DFT results

ScIn5N6 (P31m, No. 157), As replacing N (As_N) (site 2 of 3), 1 out of 18 / PET-OMat-S (machine-learned potential) / substitution energy E_sub 1.26 eV
Ti2Cr2C3 (R-3m, No. 166) / r2SCAN meta-GGA / volume 10.2 Å³/atom
Ta3PdPt2 (P4/mmm, No. 123) / PBEsol+DMFT / maximum dynamically screened moment of a d shell in the paramagnetic state 0.026 Bohr magnetons / maximum equal-time d-shell moment 0.835 Bohr magnetons / quasiparticle mass enhancement 1/Z 1.006
BaCrO4 (100) (Pnma, No. 62), 4.5-Å-thick slab / r2SCAN meta-GGA / electron affinity (EA) 3.77 eV
Hf5In (P-62m, No. 189), Zr replacing Hf (Zr_Hf) (next to 10 Hf and 2 In), 1 out of 30 / DFT (PBEsol) / substitution energy E_sub -0.05 eV
MoVS3Te (P-6m2, No. 187), W replacing Mo (W_Mo) (next to 6 S), 1 out of 6 / r2SCAN meta-GGA / density of states within about 0.4 eV of the Fermi energy 0.327 states/eV per atom / spin polarization P close to the Fermi level -25.12 % / net magnetic moment of the simulation cell (spin only) 5.717 Bohr magnetons / maximum atom-resolved spin moment 0.975 Bohr magnetons
Rh2NiAl4 (R-3m, No. 166) / TM / density of states within about 0.2 eV of the Fermi energy 0.292 states/eV per atom
Hf2Fe2IrRhAlIn (I2_12_12_1, No. 24) / r2SCAN meta-GGA / volume 15.1 Å³/atom
Cu3NiAl6 (Amm2, No. 38) / r2SCAN meta-GGA / volume 13.5 Å³/atom
SnS2 (I41/amd) / r2SCAN+D3(BJ) / calculated largest E_g near the Fermi energy 1.491 eV / calculated energy gap between occupied and unoccupied states 1.491 eV; vs observed: SnS2 (CdI2 type, berndtite, P-3m1): band gap 2.2 eV
L12 Ni3Ge, Cu replacing Ge (Cu_Ge), 1 out of 8 / r2SCAN meta-GGA / substitution energy E_sub 1.43 eV
SrSn2Ge2, thin film exposing the (11-20) face, about 10 Å thick, orientation given in the ordered crystal's axes, with aluminum in place of the outermost tin / DFT (PBEsol) / mean nearest-neighbour distance 2.698 Å / vertical distance between the top and bottom atoms 7.111 Å / nearest-neighbor distance between a substituted site and the rest of the film 2.506 Å